Computed values

(110)-oriented ordered Cs0.5K0.5F surface in P4/mmm, no. 123, 5.7 Å film; r²SCAN+D3(BJ); theoretical VBM–CBM gap: 5.1 eV
α-molybdic anhydride, two-dimensional structure, 2 layers; vdW-DF2; ionization energy: 8.6 eV [experiment: MoO3 (Pnma): ionisation energy 9.5 eV]
ordered TiPtSi0.75Ge0.25 in P-43m, no. 215; PBEsol; compression modulus: 176 GPa
MgSiO3 in R3c, (11-20) surface, 7.3 Å film; PBE; specific surface energy: 1.0 J/m2
BaZrO3 (barium zirconium oxide) in I4/mcm, no. 140, (100) facet, 9.0 Å film; r²SCAN+D3(BJ)-ATM; specific surface energy: 1.5 J/m2
Hf2CN in Pmmn, no. 59; PBEsol; electronic DOS in a window of about ±0.2 eV centered on the Fermi energy: 0.192 states/eV per atom
Li4OI2 in I4/mmm, no. 139, two-dimensional structure, 3 layers; PBE+D3(BJ); ionization energy: 6.0 eV
SnSi2Ge3 in P3m1, no. 156, neutral vacancy on the silicon sublattice (V_Si) (site 2 of 4), 48-atom cell, from the pure elements; PBEsol; energy of formation: 2.3 eV
(010)-oriented ordered In0.5Ga0.5P0.5As0.5 surface in Cm, no. 8, 10.3 Å film; PBE+D3; ionization energy: 5.2 eV
(010)-oriented alpha-Bi2Pd surface, 8.7 Å film; PW91; WF: 4.1 eV
(100)-oriented FeB-type hafnium monosilicide surface in Pnma, no. 62, 6.9 Å film; PW91; theoretical VBM–CBM gap: 0.0 eV
MgSn2Br6 in P-31m, (10-10) surface, 6.1 Å film; vdW-DF-C09; electron affinity: 3.6 eV
ordered InAlAs0.75P0.25Bi in Imm2, no. 44; PBEsol; theoretical VBM–CBM gap: 0.0 eV
(100)-oriented HfCoNiSi2 surface in I-4m2, no. 119, 3.7 Å film; RPBE (remark: doubtful: it includes the strain energy of another functional's geometry); specific surface energy: 2.1 J/m2
K4BePAs in R3m, no. 160; PBE; theoretical direct band gap: 1.045 eV
ordered In0.5Ga0.5As0.5Sb0.5 in Pmm2, no. 25; PET-MAD-S 1.6 (machine-learned potential); ΔEf: -0.3 eV per atom